{"compound": "orthorhombic NaKTe", "space_group": "Pnma, orthorhombic", "system": "(001) surface plane, 14.1 Å thick", "method": "DFT-PBE", "theoretical smallest direct gap [eV]": 1.797}
{"compound": "hexagonal ordered InTe0.5Se0.5", "space_group": "P63mc, hexagonal", "system": "sheet, number of layers: 3", "method": "DFT (LDA)", "remark": "doubtful", "electron affinity [eV]": 4.69}
{"compound": "SrCu2Sb2", "space_group": "P4/nmm", "system": "(100) surface, 11.3 Å film", "method": "DFT-r2SCAN", "surface energy [J/m²]": 0.63}
{"compound": "TiSiGe", "space_group": "P2/c", "system": "(001) surface, 6.0 Å film", "method": "DFT-r2SCAN", "work function [eV]": 4.74}
{"compound": "cubic gold diantimonide", "space_group": "Pa-3, cubic", "method": "DFT-r2SCAN", "density of states within about 0.4 eV of the Fermi level [states/eV per atom]": 0.405}
{"compound": "rhombohedral Zr3CN", "space_group": "R-3, rhombohedral", "method": "DFT-PBEsol", "volume [Å³ per atom]": 14.6}
{"compound": "Hf3ZrO8", "space_group": "I-42m", "system": "neutral O vacancy (next to 1 Hf and 1 Zr), 24-atom cell, from the pure elements", "method": "RPBE", "remark": "doubtful: it includes the strain energy of another functional's geometry", "formation energy [eV]": 5.71}
{"compound": "cubic ordered Ta0.25Nb0.75C", "space_group": "Pm-3m, cubic", "system": "neutral missing Nb atom, 32-atom cell, μi = μi(pure element)", "method": "DFT-PBEsol", "formation energy [eV]": 5.05}
{"compound": "trigonal GeSi5", "space_group": "P3m1, trigonal", "system": "(11-20) surface plane, H-capped slab of thickness 5.9 Å", "method": "PBE0@PBE", "theoretical smallest direct gap [eV]": 2.816}
{"compound": "rhombohedral ordered AlTe0.5Se0.5", "space_group": "R3m, rhombohedral", "system": "neutral missing Te atom, 28-atom cell, μi = μi(pure element)", "method": "PBE+D3(BJ)", "formation energy [eV]": 1.89}
{"compound": "trigonal ordered PtSe1.5Te0.5", "space_group": "P3m1, trigonal", "system": "sheet, number of layers: 3", "method": "PBE+D3(BJ)", "cleavage energy [J/m²]": 0.81}
{"compound": "hexagonal ZnPd3", "space_group": "P63/mmc, hexagonal", "system": "(0001) surface plane, 6.8 Å thick", "method": "PW91", "theoretical band gap [eV]": 0.00}
{"compound": "RuFe", "space_group": "Pm-3m", "system": "(110) surface, 10.5 Å film", "method": "LDA (VWN)", "density of states within about 0.2 eV of the Fermi level [states/eV per atom]": 1.503, "spin polarisation near the Fermi level [%]": -9.37, "largest spin moment on one atom [μB]": 2.765}
{"compound": "tetragonal ScYN2", "space_group": "P4/mmm, tetragonal", "system": "(110) surface plane, 16.6 Å thick", "method": "WC", "work function [eV]": 2.97}
{"compound": "rhombohedral Cu3InO2", "space_group": "R-3m, rhombohedral", "system": "(0001) surface plane, 13.0 Å thick", "method": "DFT-PBEsol", "surface energy [J/m²]": 0.10}
{"compound": "hexagonal MoW2N3", "space_group": "P-6m2, hexagonal", "system": "neutral missing N atom (next to 3 Mo and 3 W), supercell of 24 atoms", "method": "r2SCAN+rVV10", "density of states within about 0.4 eV of the Fermi level [states/eV per atom]": 0.441}